Calculations on a free-standing 2D crystal of Sb2Te3 with PBE+D3(BJ) yield an ionization potential of 4.91 eV.